Q: What does r2SCAN give for Mg4PdAu5 in P4/mmm?
A: The free-carrier plasma energy without interband screening is 7.26 eV, the −ε_1/ε_2 at 633 nm is 1.6, the solar-weighted absorptance of an optically thick sample is 19 %, the T_vis of a 10 nm film is 28 %, the width of the energy range where the principal components of Re ε differ in sign is 0.00 eV and the mean ε2 over 800–2500 nm (interband only, no Drude term) is 36.

Task: estimate the r2SCAN result for tetragonal Pd₄BiAs₂ in P4₂/mnm.
Answer: free-carrier plasma energy without interband screening 3.26 eV, lowest unscreened intraband plasma energy over electric-field directions 3.09 eV, position of the lowest plasmon resonance 17.01 eV, −ε_1/ε_2 at 633 nm 0.28, solar-weighted absorptance of an optically thick sample 38 % and T_vis of a 10 nm film 24 %

Task: estimate the r2SCAN result for tetragonal hafnium dihydride.
Answer: free-carrier plasma energy without interband screening 4.08 eV, position of the lowest plasmon resonance 10.41 eV, solar-weighted absorptance of an optically thick sample 46 %, T_vis of a 10 nm film 28 %, width of the energy range where the principal components of Re ε differ in sign 0.00 eV and mean ε2 over 800–2500 nm (interband only, no Drude term) 28

Task: estimate the r2SCAN result for rhombohedral SrCa₂LaAu₄ in R-3m.
Answer: free-carrier plasma energy without interband screening 4.67 eV, lowest unscreened intraband plasma energy over electric-field directions 4.47 eV, position of the lowest plasmon resonance 2.58 eV, photon-energy span of the clear window above the plasmon 0.00 eV, −ε_1/ε_2 at 633 nm 1.2 and solar-weighted absorptance of an optically thick sample 34 %

Q: What does r2SCAN+rVV10 give for Ba2La4As3O2 in I4/mmm?
A: The free-carrier plasma energy without interband screening is 2.55 eV, the lowest unscreened intraband plasma energy over electric-field directions is 0.25 eV, the position of the lowest plasmon resonance is 10.87 eV, the solar-weighted absorptance of an optically thick sample is 65 %, the T_vis of a 10 nm film is 61 % and the width of the energy range where the principal components of Re ε differ in sign is 0.09 eV.

Task: estimate the r2SCAN result for tetragonal Sc₃CuZn₂ in P4/mmm.
Answer: free-carrier plasma energy without interband screening 4.54 eV, lowest unscreened intraband plasma energy over electric-field directions 4.19 eV, position of the lowest plasmon resonance 13.12 eV, solar-weighted absorptance of an optically thick sample 47 %, T_vis of a 10 nm film 34 % and width of the energy range where the principal components of Re ε differ in sign 0.00 eV

Q: What does r2SCAN give for tetragonal Mg₂PdCu in P4/mmm?
A: The free-carrier plasma energy without interband screening is 7.84 eV, the lowest unscreened intraband plasma energy over electric-field directions is 7.75 eV, the position of the lowest plasmon resonance is 8.25 eV, the −ε_1/ε_2 at 633 nm is 2.0, the solar-weighted absorptance of an optically thick sample is 19 % and the T_vis of a 10 nm film is 39 %.

Task: estimate the r2SCAN result for Ag4Au3Sn in Immm.
Answer: free-carrier plasma energy without interband screening 7.31 eV, lowest unscreened intraband plasma energy over electric-field directions 6.50 eV, −ε_1/ε_2 at 633 nm 2.1, solar-weighted absorptance of an optically thick sample 21 %, T_vis of a 10 nm film 38 % and width of the energy range where the principal components of Re ε differ in sign 0.00 eV

Q: What does r2SCAN give for trigonal ZrNiPdAl in P-3m1?
A: The free-carrier plasma energy without interband screening is 4.23 eV, the lowest unscreened intraband plasma energy over electric-field directions is 3.35 eV, the position of the lowest plasmon resonance is 14.34 eV, the solar-weighted absorptance of an optically thick sample is 47 %, the T_vis of a 10 nm film is 28 % and the width of the energy range where the principal components of Re ε differ in sign is 0.00 eV.

Q: What does r2SCAN give for tetragonal YRhCuGe₂ in I-4m2?
A: The free-carrier plasma energy without interband screening is 4.82 eV, the lowest unscreened intraband plasma energy over electric-field directions is 4.18 eV, the position of the lowest plasmon resonance is 15.81 eV, the −ε_1/ε_2 at 633 nm is 0.02, the solar-weighted absorptance of an optically thick sample is 43 % and the T_vis of a 10 nm film is 40 %.

Q: What does r2SCAN+rVV10 give for CaMo6Te6 in P-6?
A: The free-carrier plasma energy without interband screening is 1.66 eV, the lowest unscreened intraband plasma energy over electric-field directions is 0.35 eV, the position of the lowest plasmon resonance is 0.64 eV, the onset of interband transitions is 1.08 eV, the photon-energy span of the clear window above the plasmon is 0.44 eV and the solar-weighted absorptance of an optically thick sample is 57 %.

Task: estimate the r2SCAN result for monoclinic La₃CuAl in C2/m.
Answer: free-carrier plasma energy without interband screening 2.45 eV, lowest unscreened intraband plasma energy over electric-field directions 2.27 eV, position of the lowest plasmon resonance 11.56 eV, −ε_1/ε_2 at 633 nm 0.31, solar-weighted absorptance of an optically thick sample 36 % and T_vis of a 10 nm film 23 %